Calculated properties

With SevenNet-l3i5 (machine-learned potential), we obtain for monoclinic SnGeSb4Se4Te4 (Cm) (remark: doubtful: it includes the strain energy of another functional's geometry) an enthalpy of mixing ΔH_mix from the R3m end members GeSb2Se2Te2 and SnSb2Se2Te2 of 0.285 meV per atom.